- clean Ru(0001) surface, intact adsorbed CH3F, surface coverage 0.99 nm⁻²: r²SCAN on r²SCAN+rVV10 geometries electron work function (EWF) with adsorbate 4.38 eV
- bare Cu(111), intact adsorbed NMe3, coverage 1.14 per nm²: r²SCAN on r²SCAN+rVV10 geometries electron work function (EWF) with adsorbate 3.69 eV
- clean Mo(110) surface, intact adsorbed Hf(OMe)4, surface coverage 0.89 nm⁻²: r²SCAN on r²SCAN+rVV10 geometries electron work function (EWF) with adsorbate 3.53 eV
- uncovered, distorted (100) face of TaN in its cubic phase, reacted SiH2Cl2 (split into ClH2Si (on Ta) and Cl (on Ta)), surface coverage 0.65 nm⁻²: r²SCAN on r²SCAN+rVV10 geometries (remark: the thin slab distorts; the surface is metastable, as it has a lower form; other products may be lower) electron work function (EWF) with adsorbate 3.92 eV
- bare Rh(111), intact adsorbed CH2, coverage 1.01 per nm²: r²SCAN on r²SCAN+rVV10 geometries (remark: at best metastable, as a reacted form is lower) electron work function (EWF) with adsorbate 4.89 eV
- clean Ir(111) surface, reacted SiH3(NMe2) (split into C2H6NSi (on Ir) and 3 × H (on Ir)), surface coverage 0.98 nm⁻²: r²SCAN on r²SCAN+rVV10 geometries (remark: other products may be lower) electron work function (EWF) with adsorbate 4.26 eV
- bare CoSi2(111), ending in a Si-Co-Si trilayer, intact adsorbed TiF4, coverage 0.91 per nm²: r²SCAN on r²SCAN+rVV10 geometries electron work function (EWF) with adsorbate 5.41 eV
- pristine NiSi(010) in the Pnma setting with b as the smallest lattice parameter, intact adsorbed NH3, surface coverage 0.89 nm⁻²: r²SCAN on r²SCAN+rVV10 geometries (remark: the thin slab distorts; the surface is metastable, as it has a lower form) electron work function (EWF) with adsorbate 3.93 eV
- clean C54 TiSi2(001) surface, intact adsorbed NH2, surface coverage 0.64 nm⁻²: r²SCAN on r²SCAN+rVV10 geometries (remark: the thin slab distorts; the surface is metastable, as it has a lower form) electron work function (EWF) with adsorbate 3.53 eV
- bare W(110), reacted BuSH (split into C4H9S (on W) and H (on W)), coverage 0.88 per nm²: r²SCAN on r²SCAN+rVV10 geometries (remark: other products may be lower) electron work function (EWF) with adsorbate 3.89 eV
- clean (100) surface of TiN, intact adsorbed aniline, surface coverage 0.86 nm⁻²: r²SCAN on r²SCAN+rVV10 geometries electron work function (EWF) with adsorbate 2.27 eV
- bare Co(0001), reacted SiHMe3 (split into C3H9Si (on Co) and H (on Co)), coverage 1.19 per nm²: r²SCAN on r²SCAN+rVV10 geometries (remark: other products may be lower) electron work function (EWF) with adsorbate 4.58 eV
- bare RuAl(110), reacted GeH4 (split into GeH2 (on Ru) and 2 × H (on Ru)), coverage 1.00 per nm²: r²SCAN on r²SCAN+rVV10 geometries (remark: other products may be lower) electron work function (EWF) with adsorbate 4.90 eV
- clean (110) surface of NiAl, intact adsorbed CF3COOH, surface coverage 1.08 nm⁻²: r²SCAN on r²SCAN+rVV10 geometries electron work function (EWF) with adsorbate 4.99 eV